First-principles data

crystal; symmetry; system; theory; remark; surface energy per unit area [J/m^2]
(110) tetragonal Ti₂WAl surface; P4/mmm, No. 123; thickness t = 9.1 Å; DFT-LDA; doubtful: it includes the strain energy of another functional's geometry; 2.5
(100) tetragonal TiW₄ surface; I4/m, No. 87; thickness t = 10.6 Å; MACE-MPA-0 (machine-learned potential); -; 3.3
LaRuPdSi2; I-4m2; (100) surface, 8.2 Å film; PET-MAD-S 1.6 (machine-learned potential); -; 1.6
(001) monoclinic SrAu₃Sn₂ surface; C2/m, No. 12; thickness t = 13.2 Å; HISS; doubtful: it includes the strain energy of another functional's geometry; 0.6
(112̄0) trigonal CsKZn₂As₂ surface; P3̄m1, No. 164; thickness t = 6.3 Å; r2SCAN+D4+SOC; doubtful: it includes the strain energy of another functional's geometry; 0.5
(101) tetragonal BaCaPb surface; P4/nmm, No. 129; thickness t = 4.4 Å; WC; doubtful: it includes the strain energy of another functional's geometry; 0.5
(112̄0) rhombohedral Ba₂Rh₂Zn surface; R3̄m, No. 166; thickness t = 4.4 Å; GGA-PBEsol; -; 0.7
Mo2RuCu; P4mm; (110) surface, 9.0 Å film; GGA-PBEsol; -; 2.2
(100) monoclinic Pd₈SbSe₂ surface; C2/m, No. 12; thickness t = 13.9 Å; HSE06 hybrid DFT; doubtful: it includes the strain energy of another functional's geometry; 0.5
(110) tetragonal Y₄ScCu₅ surface; P4/mmm, No. 123; thickness t = 9.6 Å; HSE12; doubtful: it includes the strain energy of another functional's geometry; 1.2
(010) orthorhombic Pb₃CdSeTe₃ surface; Amm2, No. 38; thickness t = 13.2 Å; r2SCAN meta-GGA; doubtful: the cell's symmetry or starting geometry may have kept it from a lower structure; 0.4
CdZn2S3; P31m; (10-10) surface, 11.7 Å film; r2SCAN meta-GGA; -; 0.4
(110) cubic TaRhCuGa surface; F4̄3m, No. 216; thickness t = 8.6 Å; optB88-vdW; doubtful: it includes the strain energy of another functional's geometry; 1.8
(100) tetragonal K₂PtH₄ surface; P4₂/mnm, No. 136; thickness t = 8.3 Å; GGA-PBEsol; -; 0.2
C40 TaSi2; P6422; (11-20) surface, 7.9 Å film; HSEsol; doubtful: it includes the strain energy of another functional's geometry; 2.6
(0001) hexagonal MnAu₃ surface; P6₃/mmc, No. 194; thickness t = 9.4 Å; optPBE-vdW; "not the ground state; doubtful: it includes the strain energy of another functional's geometry"; 0.9
Ti4MnCo5; P4/mmm; (110) surface, 4.2 Å film; SevenNet-0 (machine-learned potential); -; 1.5
(110) cubic LiScIrSb surface; F4̄3m, No. 216; thickness t = 11.3 Å; r2SCAN+D3(BJ)-ATM; -; 1.4
(001) cubic V₂Al₃ surface; P4₁32, No. 213; thickness t = 6.6 Å; r2SCAN meta-GGA; -; 1.8
(010) monoclinic SnGeBi₂Se₅ surface; Cm, No. 8; thickness t = 11.6 Å; rSCAN; doubtful: it includes the strain energy of another functional's geometry; 0.1
(010) orthorhombic Mg₂CdS₂Se surface; Cmc2₁, No. 36; thickness t = 7.1 Å; MS0; doubtful: it includes the strain energy of another functional's geometry; 0.5
(001) orthorhombic V₃CrMn surface; Cmcm, No. 63; thickness t = 4.0 Å; r2SCAN meta-GGA; -; 3.2
(112̄0) rhombohedral KBiTe₂ surface; R3̄m, No. 166; thickness t = 4.5 Å; HSE06 hybrid DFT; -; 0.2
CaAuAs; P-6m2; (11-20) surface, 10.8 Å film; MACE-MPA-0 (machine-learned potential); -; 0.8
(010) monoclinic LiAuP₂ surface; C2/m, No. 12; thickness t = 8.0 Å; DFT-LDA; doubtful: it includes the strain energy of another functional's geometry; 1.0
(110) monoclinic FeCr₂Se₄ surface; C2/m, No. 12; thickness t = 10.2 Å; GGA-PBEsol; -; 0.8
(001) orthorhombic TiV₃ surface; Cmcm, No. 63; thickness t = 10.5 Å; HSE06 hybrid DFT; doubtful: it includes the strain energy of another functional's geometry; 2.3
(010) orthorhombic ordered Ta₀.₆Nb₀.₄C surface; Immm, No. 71; thickness t = 8.9 Å; optPBE-vdW; doubtful: it includes the strain energy of another functional's geometry; 1.7
(001) orthorhombic Ta₁₁Ru surface; Immm, No. 71; thickness t = 13.7 Å; HSE06 hybrid DFT; doubtful: it includes the strain energy of another functional's geometry; 2.8
(101̄0) hexagonal Y₂MnGa₃ surface; P6₃/mmc, No. 194; thickness t = 9.5 Å; r2SCAN+rVV10; doubtful: it includes the strain energy of another functional's geometry; 1.3
(0001) trigonal Ta₂MoCo₉ surface; P3̄m1, No. 164; thickness t = 12.4 Å; EAM (force field); -; 2.2
(110) tetragonal NiCu₃ surface; P4/mmm, No. 123; thickness t = 7.1 Å; r2SCAN meta-GGA; -; 2.0